Formula, Space group, Theory, Mean atomic volume [Å^3/atom]
Sc4AsP2S, Cmmm, PBEsol, 18